{"compound": "lead titanium oxide (PbTiO3)", "space_group": "C2/c, monoclinic", "system": "substitutional Ge impurity at the Pb site (GePb) (site 2 of 2), 1 out of 8", "method": "LDA", "calculated widest gap near the Fermi level [eV]": 2.293, "calculated gap between filled and empty levels [eV]": 2.293}
{"compound": "lanthanum lithium bismuth antimonide (La6Li6BiSb7)", "space_group": "R3, rhombohedral", "method": "MACE-MPA-0 (machine-learned potential)", "bulk modulus [GPa]": 38}
{"compound": "Sr2PdCuAs2", "space_group": "P-6m2", "system": "(11-20) surface, 8.4 Å film", "method": "HSEsol", "calculated band gap [eV]": 0.00}
{"compound": "cadmium zinc selenide (CdZn2Se3)", "space_group": "P3m1, trigonal", "system": "substitutional Al impurity at the Zn site (AlZn) (site 1 of 2), 1 out of 8", "method": "PET-OMat-S (machine-learned potential)", "substitution energy [eV]": 0.36}
{"compound": "CuC2NH2Br", "system": "substitutional Te impurity at the Br site (TeBr) in a sheet, 25% Te doping", "method": "HSE06", "remark": "doubtful: a missing or small moment may come from starting with too little spin, or none", "calculated widest gap near the Fermi level [eV]": 0.884, "calculated gap between filled and empty levels [eV]": 0.000, "net spin moment of the cell [μB]": 0.000, "largest spin moment on one atom [μB]": 0.001}
{"compound": "Ba-Au compound Ba3Au", "space_group": "R-3m, rhombohedral", "system": "(11-20) face, 13.8 Å thick", "method": "HSE06", "density of states within about 0.2 eV of the Fermi level [states/eV per atom]": 1.026}
{"compound": "titanium zinc germanide (Ti2ZnGe3)", "space_group": "Amm2, orthorhombic", "system": "(010) face, 5.5 Å thick", "method": "HSE06", "calculated band gap [eV]": 0.00}
{"compound": "copper cobalt titanium sulfide (Cu2CoTi3S8)", "space_group": "R-3m, rhombohedral", "system": "substitutional As impurity at the S site (AsS) (next to 1 Cu and 3 Ti), 1 out of 16", "method": "PBEsol", "density of states within about 0.4 eV of the Fermi level [states/eV per atom]": 0.455, "net spin moment of the cell [μB]": 0.000, "largest spin moment on one atom [μB]": 0.000}
{"compound": "V-Pd-Au compound V2PdAu5", "space_group": "I4/mmm, tetragonal", "method": "HSE06", "remark": "doubtful: it includes the strain energy of another functional's geometry", "energy of mixing from VPd3 and VAu3 in the Pm-3m structure [meV/atom]": -15.82}
{"compound": "As1 Ge3 La2 Pd4", "space_group": "P4mm, tetragonal", "system": "neutral La vacancy (VLa) (next to 8 Ge and 8 Pd), 30 atoms per supercell", "method": "v2-sregTM", "density of states within about 0.4 eV of the Fermi level [states/eV per atom]": 0.549}
{"compound": "Rh-Pt-Sn compound Rh2PtSn", "space_group": "P4/mmm, tetragonal", "system": "neutral Sn vacancy (VSn), 32-atom cell, chemical potentials of the pure elements", "method": "PET-OMat-S (machine-learned potential)", "formation energy [eV]": 3.47}
{"compound": "copper tin telluride (Cu2SnTe3)", "space_group": "Imm2, orthorhombic", "experiment": "Cu2SnTe3 (phase not stated): formation enthalpy = -118.7 kJ/mol (298 K, EMF)", "method": "PET-OMat-S (machine-learned potential)", "formation energy [eV/atom]": -0.15}